First-principles data

| compound | case | theory | remark | distance between the center of mass and the sheet midplane [Å] | acute inclination of the molecular axis to the sheet normal [°] | sum of the net atomic Bader charges in the molecule [e] | minimum molecule–sheet distance d(N_mol–C_sheet) [Å] | N–N bond length of the molecule [Å] | hole enlargement (displacement away from the guest in the sheet plane, averaged over the nearest atoms) [Å] |
|---|---|---|---|---|---|---|---|---|---|
| one N2 molecule on free-standing pristine graphene | permeation TS | r2SCAN+rVV10 | bonds of the sheet break open; the gas bonds to the opening on its way, and may stay there | 0.02 | 90 | -1.91 | 1.34 | 1.347 | 0.12 |